formula & case & method & result \\
\hline
pre-reactive complex for gas-phase ligand exchange between WF6 and AlI3 to form WF5I and AlFI2 & spin singlet & ωB97X-D3(BJ) & Al-F distance (bond that the reaction forms) 2.00 Å; Al-F Mayer bond order (bond that the reaction forms) 0.33 \\
gas-phase proton-transfer reaction AlF3 + N2H4 → Al(NH2NH)F2 + HF & - & ωB97X-D3(BJ) & Al-F distance (reacting bond in the first reactant) 1.64 Å; Al-F Mayer bond order (reacting bond in the first reactant) 1.15; Hirshfeld charge on the Al in the first reactant 0.86 e; H-N distance (reacting bond in the second reactant) 1.02 Å; H-N Mayer bond order (reacting bond in the second reactant) 0.99 \\